DFT results

InGaZnO₄ in a low-density amorphous state at 5.53 g/cm³, Ga atom (bonded to 5 O; 3.28 Å from the defect) at an O vacancy holding one H (charge +1; as H on metal; the missing O was bonded to 3 In and 1 Ga; nearest metals Ga at 1.9 Å, In at 2.5 Å, In at 2.5 Å, In at 2.6 Å and Ga at 3.3 Å) by HSE06 on r2SCAN geometries (remark: such values missed their lab check; a learned potential made the glass) -> ⁷¹Ga quadrupolar coupling constant C_Q 12.1 MHz
amorphous In-Ga-Zn oxide (In:Ga:Zn = 1:3:2), Ga atom (bonded to 4 O; 3.16 Å from the defect) at an O vacancy holding one H (charge +1; as H on metal; the missing O was bonded to 2 In and 1 Ga; nearest metals Ga at 1.8 Å, In at 2.1 Å, In at 2.2 Å, Ga at 3.1 Å and Ga at 3.2 Å) by LAK on r2SCAN geometries (remark: such values missed their lab check; a learned potential made the glass) -> ⁷¹Ga quadrupolar coupling constant C_Q 17.5 MHz